{"compound": "SiO₂(101) surface (α-cristobalite) bearing 4.9 OH/nm² as single silanols", "system": "reaction O-VOCl2* + NH3 → O-VOCl(NH2)* + HCl (co-reactant's ligand exchange; following O-H* + VOCl3 → O-VOCl2* + HCl; the grafted V is bonded to one O of the surface), slab model with a 1.63 nm² lateral cell", "method": "transition-state theory on RPBE//r2SCAN+rVV10", "remark": "r2SCAN+rVV10 missed its lab check on barriers", "log10[k(300 °C)/s⁻¹], starting from the adsorbed state": 3.9}